First-principles data

According to DFT-PBE, a neutral Ga interstitial in GaBBi2 (P3m1) (36-atom cell, from the pure elements) has a formation energy of 1.26 eV.
According to PET-OMAD-S+D3(BJ) (machine-learned potential), a neutral Sb vacancy in rhombohedral Sb2Se3 (R-3m) (35-atom cell, Sb-rich) has a formation energy of 1.34 eV.
According to DFT (LDA), the neutral nitrogen self-interstitial in hexagonal ordered W₀.₂₅Mo₀.₇₅N (#187) (relative to the pure elements, supercell of 32 atoms) (remark: doubtful: it includes the strain energy of another functional's geometry) has a formation energy of 2.33 eV.
According to DFT-PBE, neutral hafnium on the germanium site (site 2 of 2) in tetragonal ordered Hf₀.₅Zr₀.₅GeO₄ (#82) (relative to the pure elements, supercell of 24 atoms) (remark: doubtful) has a formation energy of -4.85 eV.
At the DFT (r2SCAN) level, neutral germanium on the carbon site in rhombohedral Ge₃C (#160) (28-atom cell, Ge-rich growth conditions) shows a formation energy of 0.32 eV.
According to DFT (r2SCAN), a neutral zirconium vacancy (site 1 of 2) in monoclinic ordered Hf₀.₂Zr₀.₈N (#12) (relative to the pure elements, supercell of 30 atoms) (remark: doubtful: it includes the strain energy of another functional's geometry) has a formation energy of 2.27 eV.
According to optB86b-vdW, neutral silicon on the germanium site (site 1 of 2) in monoclinic ordered Ge₀.₅Si₀.₅O₂ (#9) (relative to the pure elements, supercell of 24 atoms) (remark: doubtful: it includes the strain energy of another functional's geometry) has a formation energy of -3.54 eV.
At the DFT-PBE level, neutral silicon on the tin site (next to 2 Ge and 2 Si) in orthorhombic ordered Sn₀.₁₈₇₅Si₀.₁₈₇₅Ge₀.₆₂₅ (#44) (relative to the pure elements, supercell of 32 atoms) shows a formation energy of 0.12 eV.